crystal  space group  method  result
α-Cu3V2O8  P-1  r2SCANh  largest local moment 0.73 Bohr magnetons; magnetization 0.00 T; energy of the lowest non-ferromagnetic order relative to the ferromagnetic state -4 meV per magnetic atom
SrGeO3  P-1  HSE06, with r2SCAN's spin-orbit correction  calculated band gap energy E<sub>g</sub> of the photodiode material 5.36 eV
Na<sub>2</sub>SiO<sub>3</sub>  Cmc2<sub>1</sub>  HSE06  calculated min. direct gap 6.12 eV
AgAsO<sub>2</sub>  C2  r²SCAN  magnetic moment per atom 0.00 μB per atom
Nd2Hg5  Ibam  r²SCAN  cell volume per atom 25.5 Å^3/atom
Ni<sub>5</sub>BeB<sub>2</sub>  I4/mcm  r²SCAN  density 7.71 g/cm3; energy above the convex hull of competing phases 47 meV per atom; cohesive energy 5.22 eV atom⁻¹; electronic DOS g(E<sub>F</sub>) 0.47 per eV per atom
CuCd<sub>2</sub>BS<sub>4</sub>  I-4  r²SCAN  shear modulus 31 GPa; Young modulus 84 GPa
MnAl<sub>4</sub>  I4/m  r²SCAN  calculated band gap 0.00 eV
Sr<sub>2</sub>PdGa  R3m  r2SCAN+rVV10  density 4.38 g/cm3; energy above the convex hull of competing phases 23 meV per atom; cohesive energy 3.38 eV atom⁻¹; electronic DOS g(E<sub>F</sub>) 0.88 per eV per atom
wolframite-type ScNbO<sub>4</sub>  P2/c  r²SCAN  aa component of the lattice thermal conductivity tensor at 300 K (BTE with r2SCAN force constants) 8.79 W/m-K; r2SCAN lattice thermal conductivity κ<sub>L</sub> in the b direction at 300 K from the phonon Boltzmann equation 5.69 W/m-K; lattice thermal conductivity along [001] at 300 K obtained by solving the BTE with r2SCAN force constants 10.44 W/m-K; MFP below which phonons contribute 50% of κ<sub>lat</sub> at 300 K (r²SCAN, BTE) 22.7 nm; average LTC at 300 K excluding isotope scattering, from r2SCAN Boltzmann transport calculations 8.31 W/m-K; four-phonon contribution to the total scattering rate of heat-carrying phonons at 300 K (BTE, r2SCAN) 3.8 %
ilmenite-type KSbO<sub>3</sub>  -  Meep, on r2SCAN with the gap of HSE06  metalens zone efficiency at 365 nm 35.1 %
(310)-oriented antiperovskite Ti<sub>3</sub>InC surface  -  r²SCAN  E<sub>surf</sub> 2.35 J m-2